Computed values

With r²SCAN on r²SCAN+rVV10 geometries, we obtain for the reaction Zr-O + H2 → Zr-H + H-O of one molecule with one Zr-O bond in non-crystalline Zr2Al2O7 (attack on the Zr of an ZrO7 unit at one 2.23 Å bond chosen for a low saddle point, leaving O shared by 3 Zr at 87° and 146° to that bond) (remark: barely checked against measurements; a learned potential made the glass; other bonds change too; probably about 0.2 eV too low, to judge by coupled cluster on molecules; the search is unsure in glasses with a metal) a transition-state energy (relative to the free gas and the empty glass) of 1.15 eV and an activation barrier (from the molecule's lowest state beside the bond) of 0.40 eV. Calculations on interstitial H (charge +1; 0.1 Å into the amorphous GeO2 from the interface; nearest its centre are H at 0.0 Å, O at 1.0 Å and O at 1.8 Å) in a stack of Ge(001) with an overlayer of GeO2 with PBEsol on HSE06 geometries (remark: atoms' shifts narrowly missed their lab check; one small model of the interface) yield an initial-state Ge 2p binding-energy shift caused by the defect (one atom 3.8 Å from the defect's centre, the 2nd highest in value of 3 sorts there) of 0.25 eV, an initial-state Ge 2p binding-energy shift caused by the defect (one atom 3.8 Å from the defect's centre, the highest in value of 3 sorts there) of 0.32 eV and an initial-state O 1s binding-energy shift caused by the defect (one atom 3.8 Å from the defect's centre) of 0.35 eV. Calculations on Mn_Ti in anatase TiO2 (space group I4_1/amd) (charge -1, spin 2, about D2d symmetry, nucleus: Ti with 6 O at 1.92 to 2.02 Å, 3.02 Å from the atom with the most spin, mean of 4 alike) with r²SCAN on HSE06 geometries yield a net spin on the atom (in its Voronoi cell) of 0.016 electrons. Calculations on B_Sb in tetragonal ordered AlSb0.5As0.5 (space group P-4m2) (chemically ordered alloy) with r²SCAN+rVV10 yield a unpaired electrons (charge -1) of 1, a unpaired electrons (charge -2) of 0.0 and a local moment on the B atom (charge -1, in its PAW sphere) of 0.17 μB. Calculations on thermal ALD of CuAl on Al/Cu-terminated η2-CuAl(001) (axes b < c < a) from [Cu(iPr-amd)]2, then Al(CH3)3, then H2 (doses: 10 Pa for 2 s then 100 Pa for 10 s then 100 Pa for 10 s, with 5 s purges, iPr-amd: N,N'-diisopropylacetamidinate) with a mean-field microkinetic model on r²SCAN+rVV10//rev-vdW-DF2 (worse than guessing on published processes) (remark: this model missed its lab check; growth from the precursor alone may be false; the precursor already loosens a ligand as it lands; the model has no sink for the precursor's carbon, so any that stays limits growth; saturation is unsure, as dense layers rebuild the surface; no growth of CuAl, with solid C favoured; that may be false, as this functional puts deposition too far uphill; the co-reactant alone keeps depositing its own metal; not yet steady) yield a net Al growth per cycle (300 °C) of 0.75 atoms/nm² and a net Cu growth per cycle (300 °C) of 0.0052 atoms/nm². With DFT-r2SCAN, we obtain for Pd_Si in tetragonal MoSi2 (space group I4/mmm) (Δμi ≤ 0 and vacancy E_f ≥ 0 as the only bounds on the rich limits, no limits from other compounds) (remark: not checked against measurements; may not be converged with the cell's size) a solution energy (Mo-rich, Pd from bulk Pd) of 1.60 eV and a solution energy (Si-rich, Pd from bulk Pd) of 2.31 eV. Calculations on the transition state in the aqueous oxidation of the Si-B bond of SiH2(OH)-BH3⁻ (a cluster model of boron-doped silicon) by peracetic acid with HF (3 further explicit waters, etchant at 1 mol/L, its parts already together, one-step oxidation; at this point: Si-O forms, B-O forms, Si-B breaks and O-O breaks) with B3LYP-D4/C-PCM yield a Si-B distance (bond to the leaving group) of 2.044 Å, a magnitude of the imaginary frequency of 585 cm-1, a Si-O distance (forming bond) of 2.382 Å and an angle between the forming bond and the bond to the leaving group of 72 degrees. With r²SCAN molecular dynamics, we obtain for the recoil ejection of HfF from the surface of amorphous HfO2 initially with 6.7 OH per nm², after 5.0 per nm² of the OH were replaced with F (centre-of-mass kick of 17.33 eV on HfF along the outward normal, anchored by 3 Hf-O and 2 Hf-F bonds, Hf 1.91 Å under the highest atom, 1.19 nm² cell, 0 K, one trajectory, fragment defined as the kicked atoms plus attached ligands, excluding any that came off) (remark: a learned potential made the glass) a kinetic energy of the departing fragment along the normal (at 13.3 fs) of 15.54 eV, a kinetic energy of the departing fragment along the normal (at 26.8 fs) of 12.04 eV, a kinetic energy of the departing fragment along the normal (at 41.8 fs) of 7.98 eV, a kinetic energy of the departing fragment along the normal (at 64.3 fs) of 3.73 eV, a kinetic energy of the departing fragment along the normal (at 94.3 fs) of 2.06 eV and a kinetic energy of the departing fragment along the normal (at 130.3 fs) of 1.88 eV. With rev-vdW-DF2 on r²SCAN+rVV10 geometries, we obtain for the reaction La-O + H2 → La-H + H-O of one molecule with one La-O bond in non-crystalline La2Si2O7 (at one 2.36 Å bond selected for low transition-state and product energies, attacked La coordinated by 7 O, leaving O by 3 La, La–O–La angles of 109° and 110° to the breaking bond) (remark: not checked against measurements; a learned potential made the glass; the search is unsure in glasses with a metal) an energy of the molecule beside the bond before it reacts (relative to the free gas and the empty glass) of 0.08 eV. With DFT-r2SCAN, we obtain for Ti substituting on the Si sublattice at the symmetric Σ9 (221)[1-10] tilt grain boundary in C1 (fluorite) CoSi2 (areal solute density 1/1.27 nm⁻²) (remark: not checked against measurements) a Rice-Wang change in the work of separation per solute atom (negative if embrittling) (solute at its most stable site on either fracture surface) of 0.94 eV, a change in the work of separation per area (solute at its most stable site on either fracture surface) of 0.12 J/m² and a free-surface segregation energy from a substitutional site in bulk CoSi2 (negative if bound) (solute at its most stable site on either fracture surface) of -0.33 eV. With HSE06 ΔSCF on r²SCAN geometries, we obtain for an O atom (neighbours Ga at 1.86 Å (which has 4 O), Ga at 1.87 Å (4 O), Ga at 1.92 Å (4 O); 3.98 Å from the defect) at an O vacancy holding one H (charge +1; as H on metal; the missing O was bonded to 2 Ga and 1 Zn; nearest metals Ga at 1.7 Å, Zn at 2.0 Å, Ga at 2.5 Å, Zn at 2.9 Å and Ga at 3.1 Å) in gallium zinc oxide (amorphous, 2 Ga per 1 Zn) (remark: not checked against measurements; a learned potential made the glass; includes a lasting rearrangement of the glass; without the cell's charged background, about 0.2 eV higher per unit of positive charge) a core-level O 1s binding-energy shift (relative to its element's mean in the defect-free film) of 0.47 eV. With harmonic transition-state theory on r²SCAN+rVV10//rev-vdW-DF2, we obtain for CH2CHCH(ads) → CHCHCH(ads) + H(ads) on Al-terminated NiAl(100) (remark: the same calculation in rev-vdW-DF2 missed its lab check on barriers) a log10 of the forward rate constant in s⁻¹ (200 °C) of 5.3, a log10 of the forward rate constant in s⁻¹ (300 °C) of 6.8, a log10 of the forward rate constant in s⁻¹ (400 °C) of 7.8 and a log10 of the backward rate constant in s⁻¹ (300 °C, per site at unit coverages) of -1.6. With DFT-r2SCAN, we obtain for an In atom (bonded to 6 O; 2.86 Å from the defect) at interstitial H (charge +1; as a hydroxyl; nearest metals Ga at 2.4 Å, Zn at 2.5 Å, In at 2.9 Å, Zn at 3.0 Å and Ga at 3.3 Å) in non-crystalline InGaZnO4 formed by cooling at 3 kelvin per picosecond (remark: such values missed their lab check, which had only other elements; a learned potential made the glass) a quadrupole coupling C_Q of ¹¹⁵In of 194 MHz and a field-gradient asymmetry η of 0.78. With rev-vdW-DF2, we obtain for HNMe2 adsorbed on bare RuO2(110) (coverage 0.85 per nm², intact) (remark: the same calculation in r2SCAN+rVV10 missed its lab check) an adsorption energy (negative if bound) of -2.19 eV. With DD-RSH-CAM, we obtain for Na_Al in monoclinic Al7BN8 (space group Cm) (ordered compound, not a random alloy, Wyckoff site 4b, 4 × N at d_avg = 1.90 Å) (remark: a charge may not be stable) a transition level above valence band (+2/+1) of 1.65 eV and a transition level below conduction band (+2/+1) of 4.24 eV. Calculations on the gas-phase dissociative ionization e⁻ + Ti(CH2tBu)Cl3 → TiCl3 + CH2tBu⁺ (rearranged) + 2 e⁻ with ωB97M-V//ωB97X-D3(BJ) (remark: not checked against measurements) yield a thermochemical threshold energy at 0 K of 8.40 eV. Calculations on the P_Si-F_O complex in sinoite (Si2N2O) (charge -1, spin 1/2, about C1 symmetry, nucleus: F with 1 Si at 1.59 Å, part of the defect, 3.33 Å from the atom with the most spin) with r²SCAN on HSE06 geometries (remark: this charge is never the stable one) yield a net spin on the atom (in its Voronoi cell) of 0.000 electrons. With HSE06 ΔSCF on r²SCAN+rVV10 geometries, we obtain for a surface Zr atom (bonded to 6 O, and to Br of the adsorbate; 1.5 Å below the adsorbate-free surface's top heavy atom; one of 2 alike) beside intact adsorbed HfBr4 on OH-terminated m-ZrO2(-111) (4.5 bridging OH nm⁻²) (surface coverage 0.75 nm⁻²) (remark: its lab check passed, but had no case like this; a bond of the surface opens; less sure for a transition metal in a compound) a core-level Zr 3d5/2 binding-energy shift (relative to the substrate's own line) of 0.12 eV. With DFT-PBEsol, we obtain for an uncharged 180° domain wall in an SnS-type monolayer of PbGeSe2 (Ge and Se above, Pb and Se below) (started on a row with an upper metal, two walls per 10 cells) (remark: not checked against measurements; the wall may be at a saddle, and functionals differ widely) a wall energy (negative if stripes are preferred) of 37.79 meV/Å, a wall width (from the steepest gradient between rows) of 6.4 Å and a peak polar displacement between the walls as a share of the uniform layer's of 1.11. Calculations on the (100) surface of CuPd (space group Pm-3m) (17.9 Å slab, relaxed in the 1×1 cell, cut between atomic planes 1.49 Å apart, with Cu outermost on one side and Pd on the other) with DFT-r2SCAN yield a work function (on the side cut with Cu outermost) of 4.6 eV and a work function (on the side cut with Pd outermost) of 4.7 eV. Calculations on the oxidative addition reaction Pt(CH3)2(CO) + HBr → PtH(CH3)2Br(CO) in the gas phase with transition-state theory with Eckart tunneling on ωB97M-V//ωB97X-D3(BJ) (remark: this method missed its lab check on rates; part of the path wasn't followed, so the barrier may be higher; overstated, as the saddle lies below the reactants; may be far slower at low pressure) yield a log10 of the reaction probability per collision (100 °C, high-pressure limit) of -0.4, a log10 of the reaction probability per collision (200 °C, high-pressure limit) of -1.0, a log10 of the reaction probability per collision (300 °C, high-pressure limit) of -1.5 and a log10 of the reaction probability per collision (400 °C, high-pressure limit) of -1.8. With TASK, we obtain for H_i near the SiO2/4H-SiC(11-20) interface (z = 2.2 Å into a-SiO2 (z = 0 at interface 1), nearest bonded atoms 1 O at q = +1 and 1 O at q = -1) (remark: one site in one model; shallow levels aren't counted; includes a wider rearrangement of the stack; the defect moves or rebonds away from this site; the H stays a proton, with its electrons on the stack's own atoms; its depth differs with its charge) a stable charge with the Fermi level at the VBM of 4H-SiC of 1 e and a stable charge with the Fermi level at the CBM of 4H-SiC of -1 e. Calculations on the Cl_C-As_Si complex in 4H-SiC (space group P6_3mc) (most stable configuration of each charge state) with DFT-HSE06 (remark: not checked against measurements) yield a change in formation energy at a hydrostatic volume change of -1.5% (charge 0) of 365 meV, a change in formation energy at a hydrostatic volume change of +1.5% (charge 0) of -360 meV, a change in formation energy at -2% biaxial strain in the (001) plane (charge 0) of 805 meV, a change in formation energy at +2% biaxial strain in the (001) plane (charge 0) of -880 meV, a change in formation energy at -1% strain under uniaxial stress along [100] in the most favourable orientation (charge 0) of 128 meV and a change in formation energy at +1% strain under uniaxial stress along [100] in the most favourable orientation (charge 0) of -193 meV. With PBE0-D3(BJ)//ωB97X-D3(BJ), we obtain for the gas-phase dissociative ionization e⁻ + SeH(NEt2) → Se(NEt2)⁺ + H + 2 e⁻ (remark: not checked against measurements) a thermochemical threshold energy at 0 K of 10.12 eV.